Calculated properties

Crystal; Symmetry; System; Functional; Average κL at 300 K (HSE06, BTE) [W/(m·K)]; Lowest principal lattice thermal conductivity (LTC) at 300 K from an HSE06 phonon BTE calculation [W/(m·K)]; Ratio of maximum to minimum directional lattice thermal conductivity at 300 K from the Boltzmann transport equation with HSE06; HSE06 mean relative line width of the phonon modes at 300 K from the Peierls-Boltzmann equation [%]; HSE06 BTE fraction of phonon thermal conductivity arising from intermode tunneling at 300 K [%]
iron boride FeB2; Pnma; temperature: 300; Boltzmann equation in the hybrid HSE06; 54.99; 52.63; 1.09; 0.41; 0.42